Calculated properties

formula	space group	system	functional	remark	result
ZrTi3NbN5	I4mm	-1.5% biaxial strain in the (001) plane	GGA-PBE	-	volume 10.2 Å³/atom
wurtzite BeSe	-	-	PBE+D3	-	volume 17.2 Å³/atom
L10 NiFe	-	-1% biaxial strain in the (001) plane	GGA-PBEsol	-	strain normal to the (001) plane 0.993 %
ordered Cd$_{0.75}$Zn$_{0.25}$S	Cm, monoclinic	-	Stillinger-Weber (force field)	-	volume 23.5 Å³/atom
GeSi3	P-4m2	-	AM05	-	bulk modulus 84 GPa
ordered ZnS$_{0.6}$Se$_{0.2}$Te$_{0.2}$	C222, orthorhombic	-	PET-OMAD-S (machine-learned potential)	-	volume 21.4 Å³/atom
Zr$_{2}$Si$_{4}$CGe$_{5}$	P3m1, trigonal	-	PET-OMat-S (machine-learned potential)	-	lowest optical phonon at the zone centre (negative if imaginary) -31.53 cm⁻¹
PbMgO$_{2}$	P4mm, tetragonal	-	rev-vdW-DF2	-	bulk modulus 33 GPa
HfZrTi2O8	I-4	-	GGA-PBEsol	-	computed band gap 3.14 eV
Ta$_{2}$NiO$_{6}$	P-1, triclinic	-2% biaxial strain in the (001) plane	GGA-PBEsol	-	lattice constant a 4.880 Å; lattice constant b 7.234 Å; lattice constant c 9.312 Å; density 8.030 g/cm³; mean distance to the nearest neighbour 1.844 Å; shortest distance from Ta to its first shell of neighbours 1.770 Å
ordered Ge$_{0.5}$Si$_{0.5}$O$_{2}$	P2/c, monoclinic	-1% biaxial strain in the (001) plane	GGA-PBE	-	mean electron effective mass 0.32 m_e
Na$_{3}$ClI$_{2}$	P-3m1, trigonal	-	r²SCAN	-	mean electron effective mass 0.35 m_e
Ag$_{2}$CsI$_{3}$	Cmcm, orthorhombic	-	GGA-PBEsol	-	hole mass (harmonic mean over directions) 0.781 m_e; shear modulus (Hill average) 5.36 GPa; Young's modulus (Hill average) 13.90 GPa; Poisson's ratio (Hill average) 0.296; longitudinal speed of sound in a polycrystal 1.880 km/s
Ge4SSeTe2	Pmm2	-	GGA-PBE	-	volume 25.2 Å³/atom
TiSi$_{4}$C$_{5}$	R3m, rhombohedral	-	DFT-LDA	-	lowest optical phonon at the zone centre (negative if imaginary) 93.21 cm⁻¹
Al$_{3}$B$_{5}$N$_{8}$	Pmm2, orthorhombic	-	r2SCAN+rVV10	doubtful: it includes the strain energy of another functional's geometry	formation energy -1.05 eV/atom
TiGeSi$_{2}$O$_{8}$	Immm, orthorhombic	+1% biaxial strain in the (100) plane	rigid-ion Morse (force field)	-	energy relative to the unstrained cell 2.520 meV/atom; mean in-plane stress, positive in tension 4.271 GPa
ordered FeSe$_{0.5}$Te$_{0.5}$	-	2D slab	r²SCAN	-	net magnetic moment 1.66 μB/atom
double perovskite WMgSr$_{2}$O$_{6}$	I4/m, tetragonal	-3% biaxial strain in the (001) plane	r²SCAN	-	volume 11.9 Å³/atom
ordered WS$_{0.5}$Se$_{1.5}$	P3m1, trigonal	-0.75% biaxial strain in the (0001) plane	HSE06@PBE	-	computed band gap 1.24 eV
CoCr$_{3}$S$_{4}$Br$_{4}$	-	2D slab, -1.2% uniaxial strain along a shortest lattice vector	HSE	-	electron affinity 5.60 eV
TiSi3C4	P-4m2	-	GFN1-xTB (tight binding)	-	volume 11.3 Å³/atom
AgHfTeSe	R3m, rhombohedral	at 8 GPa	LAK	-	density of states within about 0.2 eV of the Fermi level 0.472 states/eV per atom; mean Fermi velocity 4.973 10⁵ m/s
FeMgPbH$_{6}$	F-43m, cubic	at 4 GPa	GGA-PBEsol	doubtful	hole mass (harmonic mean over directions) 2.310 m_e